DFT results

BaScIn2O6 (space group R-3) by WC (remark: doubtful: it includes the strain energy of another functional's geometry) → formation energy -2.06 eV atom⁻¹
ordered In0.6Ga0.4N (space group I-4m2) by r2SCAN → calculated smallest valence-to-conduction band gap at the same k-point 0.428 eV
Lu2Ni3MnGe4 (space group P-4m2) by PBEsol → volumetric mass density 9.508 g cm⁻³, avg. NN distance r_NN 2.467 Å, lattice constant a 3.902 Å, length of lattice vector c 9.996 Å, mean distance between the lutetium site and the 16 closest atoms 3.080 Å
HfSi2O6 (space group C2), at the lattice parameters of TiSi2O6 by TPSS → calculated band gap 5.80 eV
lithium trichlorostannate (LiSnCl3) (space group P1) by GW (G0W0 from r2SCAN) → calculated band gap 4.98 eV
Fe6NiIrAl8 (space group I4/mmm) by BEEF-vdW → electronic density of states near the Fermi level (within about 0.4 eV) 0.845 states/eV per atom, spin polarisation in the vicinity of the Fermi level -49.74 %, maximum atom-resolved spin moment 0.808 μ_B
CaAu2GeS2Se2 (space group C2), -1.2% biaxial strain in the (100) plane by vdW-DF-cx → calculated smallest valence-to-conduction band gap at the same k-point 1.564 eV
HfSn2S6 (space group P-31m) by rev-vdW-DF2 → average electron effective mass 0.43 m₀
Ba3Al2O6 (space group I4/mmm) by MACE-MPA-0 (machine-learned potential) → C44 47.35 GPa, Poisson's ratio (Voigt–Reuss–Hill average) 0.286
MgAgP (space group P4/nmm) by PBEsol (remark: without LO-TO splitting) → ω_max(Γ) 330 cm-1
Cu2SrSnSe4 (space group I-42m) by evGW@r2SCAN → calculated band gap 0.81 eV
Ga5P2AsSb2 (space group I-4m2), (001) in-plane biaxial strain of -3% by r2SCAN → harmonic average of the effective mass of holes over crystal directions 0.139 m₀, elastic strain energy 17.23 meV/atom, mean in-plane normal stress in the tension-positive convention -3.933 GPa
Pb3Nb2TiO9 (space group P-3m1) by HSE06 → calculated band gap 0.00 eV
Fe5PtNi2 (space group I4/mmm) by HSEsol → volume 12.2 Å^3/atom
Ti5Te8 (space group C2/m) by r2SCAN → formation energy -0.85 eV atom⁻¹
In6AlSb7 (space group R3m), -1% strain applied along the [0001] axis by PBEsol+D3 → elastic strain energy 0.735 meV/atom, longitudinal stress in uniaxial tension (+) or compression (−) -0.702 GPa